Crystal, Case, Method, Remark, Differential reaction energy per molecule from 2.25 to 4.51 molecules/nm² (negative = favorable) [eV]
pristine (-111) facet of monoclinic-phase ZrO2, "ordered monolayer of the carboxylic acid C8H8O2 (R-COOH → RCOO* + H*, R = benzyl, H* on a surface anion)", BEEF-vdW on rev-vdW-DF2 geometries, "not checked against measurements; a small difference, which magnifies errors", -1.1